BiFe$_2$GaO$_6$ (C2/c) by r²SCAN+U → Bader volume averaged over Bi sites 19.2 Å^3, Bader volume averaged over Fe sites 8.8 Å^3, Bader volume averaged over Ga sites 9.8 Å^3, Bader volume averaged over O sites 15.2 Å^3
K$_2$SnBr$_4$ (P2$_1$2$_1$2) by r²SCAN + SOC → valence-band spin-splitting energy 0.00 meV, conduction-band spin splitting 0.00 meV
CuGaF$_6$ (R$\bar{3}$) by DFT-r2SCAN → mean atomic volume 11.1 Å3/atom
TlGeCl$_2$F (P2$_1$/m) by DFT-r2SCAN → bandgap (r2SCAN, SOC not included) 3.55 eV
K3Na(SeO4)2 (C2/c) by DFT-r2SCAN → ΔE$_f$ -1.54 eV atom⁻¹
Ba$_2$AgAu$_3$Ge$_4$ (P$\bar{4}$m2) by DFT-r2SCAN → ΔE$_f$ -0.48 eV atom⁻¹
GdLuHg$_2$ (P4/mmm) by DFT-r2SCAN → electronic DOS at the Fermi energy 0.75 per eV per atom
Mg8Sn3Ge (Pm-3m) by DFT-r2SCAN → 5s-projected electron count per Sn site in the occupied bands 1.7, centroid of the occupied Sn 5s PDOS (E$_{VBM}$ = 0) -7.80 eV, 5p-projected electron count per Sn site in the occupied bands 4.7, centroid of the occupied Sn 5p PDOS (E$_{VBM}$ = 0) -2.36 eV, 4s-projected electron count per Ge site in the occupied bands 1.7, centroid of the occupied Ge 4s PDOS (E$_{VBM}$ = 0) -8.77 eV
HfNb$_4$S$_8$ (P6$_3$/mmc) by DFT-r2SCAN → ΔE$_f$ -1.46 eV atom⁻¹
Cd$_2$Sn$_2$Sb$_3$P (C2) by r²SCAN+rVV10 → distance between the nearest tin and phosphorus atoms 2.55 Å, distance between the nearest cadmium and phosphorus atoms 2.56 Å, distance between the nearest cadmium and antimony atoms 2.79 Å, distance between the nearest tin and antimony atoms 2.80 Å
BaZn$_{13}$ (Fm$\bar{3}$c) by DFT-r2SCAN → imaginary part of the dielectric constant due to interband transitions at 0.5 eV 54, imaginary part of the dielectric constant due to interband transitions at 0.75 eV 56, imaginary part of the dielectric constant due to interband transitions at 1 eV 65, imaginary part of the dielectric constant due to interband transitions at 1.25 eV 57, imaginary part of the dielectric constant due to interband transitions at 1.5 eV 45, imaginary part of the dielectric constant due to interband transitions at 2 eV 38
CuScTe$_2$ (R3m) by r²SCAN+rVV10 shifted to the HSE06 gap → theoretical absorption onset relative to the band gap 0.83 eV, photon energy hν at the 10 per micron onset of direct absorption 1.69 eV, α$_{direct}$ at λ = 589 nm 24 per μm, limiting efficiency of a 0.5-micrometre-thick solar cell based on the direct absorption spectrum 10.5 %
NiPdCuSn (F-43m) by DFT-r2SCAN → theoretical band gap in the presence of spin-orbit coupling 0.00 eV
Ba$_2$MgPt$_4$In$_3$ (P$\bar{4}$m2) by DFT-r2SCAN → density of states at the Fermi level with spin-orbit coupling 0.50 per eV per atom
CeMgGa (P$\bar{6}$2m) by DFT-r2SCAN → perceptual lightness L* 82, colour parameter a* 0.00, b* value 4, chroma C* 4
sodium manganese dioxide (Pmmn) by r²SCAN+U shifted to the HSE06 gap → refractive index n along [100] at λ = 589 nm 2.21, refractive index n$_b$ at 589 nm 1.85, n$_c$(589 nm) 2.00
BaInF5 (P21/c) by DFT-r2SCAN → 2p-projected electron count per F site in the occupied bands 5.7, centroid of the occupied F 2p PDOS (E$_{VBM}$ = 0) -1.09 eV
TiZnInGa (Pmmm) by DFT-r2SCAN → single-crystal elastic constant C11 193 GPa, single-crystal elastic constant C12 60.4 GPa, single-crystal elastic constant C13 62.6 GPa, single-crystal elastic constant C22 192 GPa, single-crystal elastic constant C23 57.5 GPa, single-crystal elastic constant C33 191 GPa
AgHgNpCl6 (P312) by r²SCAN+rVV10 shifted to the HSE06 gap → theoretical absorption onset relative to the band gap 0.21 eV, photon energy hν at the 10 per micron onset of direct absorption 2.16 eV, α$_{direct}$ at λ = 589 nm 6.1 per μm, limiting efficiency of a 0.5-micrometre-thick solar cell based on the direct absorption spectrum 23.1 %
Ni12AgSb3 (P4/mmm) by DFT-r2SCAN → 3d-projected electron count per Ni site in the occupied bands 8.9, band center ε_3d − E$_F$ of occupied Ni states -1.91 eV, 4d-projected electron count per Ag site in the occupied bands 9.8, band center ε_4d − E$_F$ of occupied Ag states -5.24 eV, 5s-projected electron count per Sb site in the occupied bands 1.6, band center ε_5s − E$_F$ of occupied Sb states -11.01 eV
ZnAu$_2$F$_8$ (P2$_1$/c) by DFT-r2SCAN → B/G 1.63, longitudinal speed of sound 2.66 km s⁻¹, v$_t$ 1.54 km s⁻¹, average sound velocity 1.71 km s⁻¹, Debye temperature 212 K, κ$_L$,min 0.55 W/(m·K)
ScZnAl (Imma) by DFT-r2SCAN → imaginary part of the dielectric constant due to interband transitions at 3 eV 11, imaginary part of the dielectric constant due to interband transitions at 5 eV 14
Sr2ScTaO6 (Fm-3m) by DFT-r2SCAN → theoretical minimum vertical gap between the valence and conduction bands 3.73 eV, theoretical band gap in the presence of spin-orbit coupling 3.65 eV
Y$_4$Mg$_3$Pt (P4/mmm) by DFT-r2SCAN → orbital-resolved DOS at E$_F$ for Y 4d (eV⁻¹ per Y atom) 0.93, orbital-resolved DOS at E$_F$ for Pt 5d (eV⁻¹ per Pt atom) 0.16